DFT results

W2GeSi3 in Cmmm, no. 65, neutral Ge_Si center (next to 1 Ge, 4 Si and 5 W), 24 atoms/cell / r²SCAN+D3(BJ)+SOC / density of electronic states g(E) within roughly 0.4 eV on either side of the Fermi level: 0.136 states/eV per atom
LaBC in I4mm, no. 107, (100) slab, 6.0 Å thick / DFT (r2SCAN) / average nearest-neighbor distance ⟨dNN⟩: 1.774 angstrom / distance between the top and bottom atomic planes of the slab: 4.319 angstrom / shortest nearest-neighbor distance: 1.389 angstrom
W2Mo2SSe7 in Cm, no. 8 / GFN1-xTB (tight binding) / calculated largest gap near EF: 1.173 eV / calculated energy of the lowest unoccupied state relative to the highest occupied state: 1.173 eV
TaSiC2 in P63mc, no. 186, (10-10) slab, 11.1 Å thick / DFT-PBE / density of electronic states g(E) within roughly 0.2 eV on either side of the Fermi level: 0.206 states/eV per atom
LaPt5 in P6/mmm / RPBE (remark: doubtful: it includes the strain energy of another functional's geometry) / formation energy per atom: -0.7 eV atom⁻¹
GeSi7 in Pm, no. 6 / DFT-PBE / calculated largest gap near EF: 0.521 eV / calculated energy of the lowest unoccupied state relative to the highest occupied state: 0.521 eV
PdNi3Si4 in Pm, no. 6, neutral V_Si center (site 2 of 4), vs. pure elements, 32 atoms/cell / DFT (LDA) (remark: doubtful: it includes the strain energy of another functional's geometry) / formation energy E_f: 2.1 eV
AlB2-type titanium diboride / DFT-PBEsol / density of electronic states g(E) within roughly 0.4 eV on either side of the Fermi level: 0.128 states/eV per atom
NiAs-type BiNi in P63/mmc, (10-10) surface, 10.7 Å film / PW91 / density of electronic states g(E) within roughly 0.2 eV on either side of the Fermi level: 0.685 states/eV per atom
1T-SnSe2 in P-3m1, sheet, 2 layers / hybrid DFT (HSE06) / calculated smallest direct gap: 1.579 eV; vs experiment: bulk SnSe2 (CdI2 type, P-3m1): smallest direct gap = 1.97 eV (single crystal, 77 K, allowed direct transitions, optical absorption edge)
InGaSb2 in P3m1, no. 156 / DFT (LDA) / formation energy per atom: -0.1 eV atom⁻¹
CoNi3 in P63/mmc, no. 194, (0001) slab, 8.0 Å thick / DFT-PBEsol / workfunction: 5.2 eV
hexagonal trisodium bismuthide in P63/mmc, no. 194, (0001) slab, 19.3 Å thick / DFT (LDA) / γ_surf: 0.3 J m-2
Fe4Ni in I4/m, (110) surface, 4.4 Å film / MACE-MPA-0 (machine-learned potential) / γ_surf: 2.5 J m-2
Pt3NiSi4 in Pm, no. 6, neutral V_Pt center (site 3 of 3), 32 atoms/cell / DFT (r2SCAN) / density of electronic states g(E) within roughly 0.4 eV on either side of the Fermi level: 0.260 states/eV per atom
CsRbPdBrCl5 in Imm2, no. 44 / DFT (r2SCAN) / enthalpy of mixing ΔH_mix from the F-43m end members CsRbPdCl6 and CsRbPdBr6: 2.244 meV/atom
FeB-type hafnium monosilicide in Pnma, no. 62, (001) slab, 13.0 Å thick / DFT-PBEsol / average nearest-neighbor distance ⟨dNN⟩: 2.550 angstrom / distance between the top and bottom atomic planes of the slab: 12.06 angstrom / shortest nearest-neighbor distance: 2.412 angstrom
CdI2-type germanium(II) iodide in P-3m1, no. 164, nanosheet, 1L / rev-vdW-DF2 / cleavage energy Ecl: 0.2 J m-2
boron nitride in P-6m2, no. 187, nanosheet, thickness of 3 layers / rev-vdW-DF2 (remark: doubtful) / conduction-band effective mass: 0.52 mₑ
2H graphite (carbon), P_C center (site 1 of 2), 1 in every 48 substituted / DFT (LDA) (remark: doubtful) / cell spin magnetic moment: 0.234 μB / maximum atom-resolved spin moment: 0.051 μB
Pt6TiSi2 in P3, no. 143, Sb_Si center (site 1 of 2), 1 in every 6 substituted / DFT-PBEsol / density of electronic states g(E) within roughly 0.4 eV on either side of the Fermi level: 0.289 states/eV per atom
Ga3P2As in Imm2, no. 44, (010) slab, 17.8 Å thick / revPBE / ionization energy: 5.0 eV
NbWGeSi3 in Pm, neutral W vacancy (next to 4 Ge and 6 Si), 24-atom cell / DFT-PBEsol / avg. 1NN radial relaxation around the defect (+ outward, − inward): -0.025 angstrom / greatest distance moved by any host atom: 0.140 angstrom
BaSrHfZrO6 in Pmmm, no. 47 / SevenNet-0 (machine-learned potential) / mean atomic volume: 15 Å³ per atom